Computed values

Crystal	System	Method	Strain energy Es [meV per atom]	Uniaxial stress σ (positive in tension) [GPa]
alpha-quartz SiO2	uniaxial ε_[1-100] = +3%, ε⊥ = 0	DFT (PBE)	3.205	2.667